DFT results

- Al3Sb2As in Cmcm, -2.4% uniaxial strain along [001]: PET-MAD-S 1.6 (machine-learned potential) average volume per atom 21.5 Å³ per atom
- WTiO4 in I4_1md: GGA-PBEsol average volume per atom 10.8 Å³ per atom
- Cr2Ni2AgAu3 in Fmmm: r2SCAN+rVV10 average volume per atom 14.8 Å³ per atom
- Mn3CoNi4 in I4/mmm: GGA-PBEsol average volume per atom 10.5 Å³ per atom
- Fe7InN2 in Fm-3m, -0.75% biaxial strain in the (001) plane: GGA-PBEsol average volume per atom 10.5 Å³ per atom
- FePtNi14 in Amm2: EAM (force field) average volume per atom 11.1 Å³ per atom
- SrCuSb2 in P4/nmm: GGA-PBEsol average volume per atom 25.2 Å³ per atom
- Lu3InN2 in P6_3/mmc: PET-OMat-S (machine-learned potential) average volume per atom 17.4 Å³ per atom
- NbCo2Al3 in P4/mmm: SevenNet-0 (machine-learned potential) average volume per atom 13.4 Å³ per atom
- Mo4Al3 in Fmmm: r2SCAN meta-GGA average volume per atom 15.2 Å³ per atom
- ZnGa2SnN4 in Pm: GGA-PBEsol average volume per atom 12.4 Å³ per atom
- Cs3SF in Pm-3m: DFT-LDA average volume per atom 31.5 Å³ per atom